## Na5Ca2AlP4O16 in #9
r²SCAN results
magnetic moment per atom: 0.00 μB per atom

## Hg(SCN)Cl in Pnma
r²SCAN+D4 results
magnetic moment per atom: 0.00 μB per atom

## LiLuPb in P63mc
r²SCAN results
magnetic moment per atom: 0.00 μB per atom

## CdIBr in P63mc
r²SCAN+rVV10 results
magnetic moment per atom: 0.00 μB per atom

## CaRhSn2 in Cmcm
r²SCAN results
magnetic moment per atom: 0.00 μB per atom

## Au2MnIn in Fm-3m
r²SCAN results
remark: the magnetic order is undecided
magnetic moment per atom: 1.07 μB per atom

## AlTeI in #14
optB86b-vdW results
magnetic moment per atom: 0.00 μB per atom

## SnPtMg in #216
r²SCAN results
magnetic moment per atom: 0.00 μB per atom